DFT results

HSE06 gives Cd2CrAl3O8 [R-3m] a theoretical band gap of 4.1 eV.
r2SCAN+D3(BJ) gives Hf4ZrS9Te [P3m1] (-1% isotropic strain within the (0001) plane) a cell volume per atom of 23 Å^3/atom.
r2SCAN+D3(BJ) predicts that TaPtS4 [P2/m] has a cell volume per atom of 20 Å^3/atom.
GW (G0W0@r2SCAN) gives GaSF [P3m1] (pressure: 0.5 GPa) a theoretical direct gap Eg,dir of 5.448 eV.